DFT results

r2SCAN with spin–orbit coupling gives electron carriers in Cs2Pd3S4 [Fmmm, #69] a Seebeck coefficient at 900 K (doping 1e+18 per cm³) of -779 μV/K, a Seebeck coefficient at 900 K (doping 1e+19 per cm³) of -585 μV/K, a Seebeck coefficient at 900 K (doping 1e+20 per cm³) of -387 μV/K and a Seebeck coefficient at 900 K (doping 1e+21 per cm³) of -189 μV/K.